trigonal Ag-Cu-In compound AgCu₃In₂ [P3m1]
functional: SCAN
density of states within about 0.2 eV of the Fermi level: 0.310 states/eV per atom

hexagonal ordered Ca₂NCl₀.₅I₀.₅ [P6̄m2], uniaxial [112̄0] strain of -3%
functional: G0W0+BSE
binding energy of the lowest direct exciton: 0.640 eV
energy of the lowest bright exciton: 3.310 eV
refractive index at 589 nm with excitons: 2.297